Simulation summary

| Crystal | Symmetry | Case | Functional | Remark | Highest zone-center phonon frequency [cm-1] |
|---|---|---|---|---|---|
| potassium cyanide | Pmmn, No. 59 | - | r2SCAN+D3(BJ) | without LO-TO splitting | 2146 |
| ordered In$_{0.75}$Ga$_{0.25}$P$_{0.75}$Sb$_{0.25}$ | R3m, No. 160 | +1.5% uniaxial strain parallel to [1$\bar{1}$00] | PET-OMat-S (machine-learned potential) | without LO-TO splitting | 331 |
| VPd$_{7}$ | I4/mmm, No. 139 | +2% uniaxial strain parallel to [110] | PET-OMAD-S (machine-learned potential) | without LO-TO splitting | 238 |
| ZrIrZnIn | F$\bar{4}$3m, No. 216 | uniaxial ε_[110] = +2%, ε$_{⊥}$ = 0 | PET-OMat-S (machine-learned potential) | without LO-TO splitting | 182 |
| Zn$_{2}$Ge | Fm$\bar{3}$m, No. 225 | same cell size and shape as Zn$_{2}$Si | PBEsol | without LO-TO splitting | 196 |
| BaSrPH | P63mc | - | rev-vdW-DF2 | without LO-TO splitting | 885 |
| TiMnSn2O8 | Immm | - | PET-OMat-S (machine-learned potential) | without LO-TO splitting | 744 |
| MgTiSe$_{3}$ | R$\bar{3}$, No. 148 | same cell size and shape as MgSiSe$_{3}$ | r²SCAN | without LO-TO splitting | 320 |